Simulation summary

At the LDA+SOC level, LiKGeCl₆ (F-43m) shows a formation energy of -1.42 eV per atom.

At the HSE level, InAg₅ (P-6m2) shows a formation energy of 0.02 eV per atom.

According to r²SCAN, Sc₂AsO (R-3m) has a formation energy of -2.16 eV per atom.

According to GGA-PBEsol, Pd₄Si (Cmmm) has a formation energy of -0.48 eV per atom.

According to GAM, Ni₂ZrCd (P4/mmm) has a formation energy of -0.19 eV per atom.

At the GGA-PBEsol level, Ir₂Nb₂Sr (I4/mmm) shows a formation energy of -0.36 eV per atom.

At the HSE level, Hg₂Pb₃Se₃Te₂ (Cm) (remark: doubtful: it relaxed to a cell whose proportions differ from the given one's by over 8%) shows a formation energy of -0.36 eV per atom.

At the MACE-MPA-0 (machine-learned potential) level, Mo₂P₃ (P-6m2) shows a formation energy of -0.51 eV per atom.

At the LAK level, CdPb₃Te₄ (C2/m) (remark: doubtful: it includes the strain energy of another functional's geometry) shows a formation energy of -0.43 eV per atom.

According to PET-OMat-S (machine-learned potential), VSiGe (P3₂12) has a formation energy of -0.28 eV per atom.

According to SCAN, CaBa₃Si₈ (R32) (remark: doubtful: it includes the strain energy of another functional's geometry) has a formation energy of -0.37 eV per atom.

According to HSE, Ti₈Si₅C (I-4) has a formation energy of -0.65 eV per atom.

At the r2SCAN+rVV10 level, NiAuIn2 (P-3m1) shows a formation energy of -0.21 eV per atom.

According to BEEF-vdW, Cs2OsO2Cl4 (C2/m) has a formation energy of -1.43 eV per atom.

According to r2SCAN+rVV10, Nb₂BC (Amm2) has a formation energy of -0.42 eV per atom.

At the LDA level, Pt₂TaSSe₅ (P3m1) (remark: doubtful: it includes the strain energy of another functional's geometry) shows a formation energy of -0.52 eV per atom.

According to MACE-MPA-0 (machine-learned potential), Ru₄C₂SSe (P-6m2) has a formation energy of 0.25 eV per atom.

At the GGA-PBEsol level, KRbS (P4₂/mmc) shows a formation energy of -1.04 eV per atom.

At the PET-OMAD-S (machine-learned potential) level, W₄HfSc (F-43m) shows a formation energy of -0.08 eV per atom.

According to SevenNet-l3i5 (machine-learned potential), Ta3W2Co (P4/mmm) has a formation energy of -0.15 eV per atom.

According to SOGGA11, Al₄Pt₂RhRu (P4mm) has a formation energy of -0.97 eV per atom.

According to BEEF-vdW, PdSrSb (P6₃/mmc) has a formation energy of -0.89 eV per atom.

At the MS0 level, In₂KCsCl₆ (R3) shows a formation energy of -1.53 eV per atom.

According to HSE, Al₃InP₃Sb (Pmm2) (remark: doubtful: it includes the strain energy of another functional's geometry) has a formation energy of -0.48 eV per atom.

According to LDA, vaterite CaCO₃ (Ama2 model) has a formation energy of -2.54 eV per atom. In the lab, CaCO3 (R-3c) shows a formation enthalpy of -1207.6 kJ/mol, or -2.5032 eV/atom (298 K).

According to r²SCAN, InTiZr₄ (P4/mmm) has a formation energy of -0.10 eV per atom.

According to optB88-vdW, Al₄Pd₃CuZr₄ (P2/m) (remark: doubtful: it includes the strain energy of another functional's geometry) has a formation energy of -0.64 eV per atom.

At the RPA@r2SCAN level, RhNbSi (F-43m) shows a formation energy of -0.63 eV per atom.

According to GGA-PBEsol, In₃AlBa (I4mm) has a formation energy of -0.36 eV per atom.

At the r²SCAN level, VNbN₂ (Imm2) shows a formation energy of -1.29 eV per atom.

According to r2SCAN-L, AlGaNP (P3m1) has a formation energy of -0.61 eV per atom.

According to LDA, TeSnO₄ (P2₁3) (remark: doubtful: it includes the strain energy of another functional's geometry) has a formation energy of -1.19 eV per atom.